According to r2SCAN, MgF2 in P42/mnm (rutile-type structure, in tension along [110], other stresses relaxed) has a Mg-F bond length (most elongated bond of this type) under a tensile strain of 0% of 1.975 angstrom, a Mg-F bond length (most elongated bond of this type) under a tensile strain of 1% of 1.994 angstrom, a Mg-F bond length (most elongated bond of this type) under a tensile strain of 2.5% of 2.025 angstrom, a Mg-F bond length (most elongated bond of this type) under a tensile strain of 5% of 2.080 angstrom and a Mg-F bond length (most elongated bond of this type) under a tensile strain of 7.5% of 2.141 angstrom.